r2SCAN+SOC run on Mg5In in R32 finished: computed energy gap = 0.00 eV
sX-LDA run on Sr2Ag6Sn, (10-10) film, about 10 Å thick (on the ordered crystal's own axes), with Au for the outermost Ag finished: workfunction = 3.03 eV
r²SCAN run on Fe4PtNi (110) surface in Pmmm, 8.3 Å thick finished: electronic density of states near the Fermi level (within about 0.2 eV) = 0.778 states/eV per atom, spin polarization near EF = -63.20 %, highest spin moment of any atom = 3.248 μ_B
HSE06 run on SrAg2GaS4 in I-42m, (100) surface, 16.8 Å film finished: computed energy gap = 0.00 eV
PBEsol run on RbGaHf2O6 in P4/mmm, neutral oxygen vacancy (VO) (4-fold site), 30-atom supercell, referenced to the pure elements finished: defect formation energy = 1.94 eV
r²SCAN run on NbGeAs in P4/nmm finished: unit-cell parameter a = 3.586 Å, unit-cell parameter c = 7.944 Å, crystal density = 7.818 g/cm3, average nearest-neighbour interatomic distance = 2.667 Å, shortest interatomic distance d_min = 2.536 Å
PBEsol run on Ba2CaRuO6 in I4/m, F substituting for O (site 2 of 2), 1 in 18 (remark: not the ground state) finished: electronic density of states near the Fermi level (within about 0.4 eV) = 0.361 states/eV per atom, spin polarization near EF = 71.43 %, net magnetic moment of the simulation cell (spin only) = 6.96 μ_B, highest spin moment of any atom = 1.232 μ_B
PBEsol run on GdVO4 in I41/amd, (100) surface, 10.8 Å film finished: surface formation energy = 0.53 J m⁻²
PBEsol run on MgGa3 (111) surface in Pm-3m, 11.9 Å thick finished: surface formation energy = 0.60 J m⁻²
HSE06 run on ilmenite NiTiO3 in R-3, substitutional copper on the nickel site (CuNi), x_Cu = 12.5% (remark: not the ground state; doubtful: the cells may be in different spin or electronic states, so their differences needn't come from the stated change) finished: computed largest gap near EF = 2.926 eV, computed E_LUMO − E_HOMO = 2.926 eV
N12 run on BaCuBiSe3 in P21/m, (010) surface, 4.2 Å film finished: valence band maximum below the vacuum level = 4.12 eV
r²SCAN run on Ba3YHf2O9 in P-3m1, neutral barium vacancy (VBa) (site 2 of 2), 30-atom supercell finished: average outward displacement of the defect's nearest neighbors = 0.065 Å, largest atomic shift in the host crystal = 0.138 Å
optB88-vdW run on BaPtZn in P63/mmc, (11-20) surface, 6.6 Å film finished: workfunction = 2.19 eV
SevenNet-l3i5 (machine-learned potential) run on BaAg2GeSe3S in Cm (remark: doubtful: the cell and its end members may not have kept one structure) finished: mixing enthalpy with respect to I-42m BaAg2GeS4 and I-42m BaAg2GeSe4 = 4.027 meV/atom
r²SCAN run on CaCoNi2Ga4 (11-20) surface in R-3m, 6.0 Å thick finished: surface formation energy = 1.30 J m⁻²
SevenNet-0 (machine-learned potential) run on TaPtSi in Pnma finished: formation energy = -0.76 eV per atom